Ca₃Ni₂Ge₄ [C2/m] by r²SCAN → Ni 3d orbital occupancy per atom 8.9, normalized first moment of the occupied Ni 3d projected density of states about E_F -2.02 eV, Ge 4s orbital occupancy per atom 1.6, normalized first moment of the occupied Ge 4s projected density of states about E_F -8.62 eV, Ge 4p orbital occupancy per atom 3.4, normalized first moment of the occupied Ge 4p projected density of states about E_F -2.69 eV
Ca₂SnS₄ [Ama2] by r²SCAN+rVV10 → Sn 5s orbital occupancy per atom 1.2, occupied Sn 5s band centre relative to the VBM -8.04 eV, Sn 5p orbital occupancy per atom 2.0, S 3p orbital occupancy per atom 5.0, occupied S 3p band centre relative to the VBM -1.66 eV